| Formula | Symmetry | Functional | Result |
|---|---|---|---|
| rhombohedral Co15Cr2Y2 | R-3m | r2SCAN meta-GGA | Y 4d contribution to N(EF) in states per eV per Y atom 0.41; Cr 3d contribution to N(EF) in states per eV per Cr atom 0.88; Co 3d contribution to N(EF) in states per eV per Co atom 0.77 |
| tetragonal AlPt2Zn | P4/mmm | r2SCAN meta-GGA | Pt 5d contribution to N(EF) in states per eV per Pt atom 0.16; Zn 3d contribution to N(EF) in states per eV per Zn atom 0.009; Al 3p contribution to N(EF) in states per eV per Al atom 0.28 |
| monoclinic Mg2SrZn2 | C2/m | r2SCAN meta-GGA | Sr 4d contribution to N(EF) in states per eV per Sr atom 1.02; Zn 3d contribution to N(EF) in states per eV per Zn atom 0.006 |
| orthorhombic Cu2MgSr | Pmmn | r2SCAN meta-GGA | Sr 4d contribution to N(EF) in states per eV per Sr atom 0.62; Cu 3d contribution to N(EF) in states per eV per Cu atom 0.062 |
| tetragonal Fe4Ir15Pd | P4/mmm | r2SCAN meta-GGA | Fe 3d contribution to N(EF) in states per eV per Fe atom 0.49; Ir 5d contribution to N(EF) in states per eV per Ir atom 0.95; Pd 4d contribution to N(EF) in states per eV per Pd atom 0.83 |
| monoclinic IrNi2Sn4 | C2/m | r2SCAN meta-GGA | Ni 3d contribution to N(EF) in states per eV per Ni atom 0.50; Ir 5d contribution to N(EF) in states per eV per Ir atom 0.41; Sn 5s contribution to N(EF) in states per eV per Sn atom 0.054; Sn 5p contribution to N(EF) in states per eV per Sn atom 0.34 |
| orthorhombic Ge2Rh2Y3 | Pbcm | r2SCAN meta-GGA | Y 4d contribution to N(EF) in states per eV per Y atom 0.69; Rh 4d contribution to N(EF) in states per eV per Rh atom 0.42; Ge 4s contribution to N(EF) in states per eV per Ge atom 0.020; Ge 4p contribution to N(EF) in states per eV per Ge atom 0.32 |
| Mg5Ga2Sn | I4/mcm | r2SCAN meta-GGA | Ga 4s contribution to N(EF) in states per eV per Ga atom 0.070; Ga 4p contribution to N(EF) in states per eV per Ga atom 0.73; Sn 5s contribution to N(EF) in states per eV per Sn atom 0.041; Sn 5p contribution to N(EF) in states per eV per Sn atom 0.42 |
| hexagonal CuGeLa | P-6m2 | r2SCAN meta-GGA | La 5d contribution to N(EF) in states per eV per La atom 0.77; La 4f contribution to N(EF) in states per eV per La atom 0.056; Cu 3d contribution to N(EF) in states per eV per Cu atom 0.050; Ge 4s contribution to N(EF) in states per eV per Ge atom 0.005; Ge 4p contribution to N(EF) in states per eV per Ge atom 0.22 |
| triclinic Au3PdZn8 | P1 | r2SCAN meta-GGA | Pd 4d contribution to N(EF) in states per eV per Pd atom 0.15; Au 5d contribution to N(EF) in states per eV per Au atom 0.059; Zn 3d contribution to N(EF) in states per eV per Zn atom 0.005 |
| rhombohedral Ca3N8Ta3Ti | R-3m | r2SCAN meta-GGA | Ca 3d contribution to N(EF) in states per eV per Ca atom 0.15; Ti 3d contribution to N(EF) in states per eV per Ti atom 0.19; Ta 5d contribution to N(EF) in states per eV per Ta atom 0.35; N 2p contribution to N(EF) in states per eV per N atom 0.058 |
| orthorhombic Al2GaLaPd | Imm2 | r2SCAN meta-GGA | La 5d contribution to N(EF) in states per eV per La atom 0.78; La 4f contribution to N(EF) in states per eV per La atom 0.082; Pd 4d contribution to N(EF) in states per eV per Pd atom 0.17; Ga 4s contribution to N(EF) in states per eV per Ga atom 0.029; Ga 4p contribution to N(EF) in states per eV per Ga atom 0.38; Al 3p contribution to N(EF) in states per eV per Al atom 0.30 |